Computed values

Crystal  Space group  Case  Functional  Electron band mass [m_0]  experimental value
zinc-blende CdTe  F-43m  -  GGA-PBEsol  0.06  electron mass 0.096 m_e (zincblende, 298 K)
ZnAl2O4 spinel  Fd-3m  +1.2% biaxial strain in the (001) plane  rSCAN  0.37  -
CdSn2GeO4  Cm  -  GGA-PBEsol  0.82  -
Al5PAs4  R3m  -  r²SCAN  0.32  -